* Pb2SSe (Amm2): LDA lowest zone-center optical phonon frequency (negative if imaginary) -39.30 cm-1